First-principles data

When Li₃Nb₆O₁₁ (P3̄m1) is calculated with DFT-r2SCAN (remark: the magnetic order is undecided), the magnetization M is 0.1 μ_B/atom. We ran DFT-r2SCAN on NaPd2Te3 (P-3m1) and found that its magnetization M is 0.0 μ_B/atom.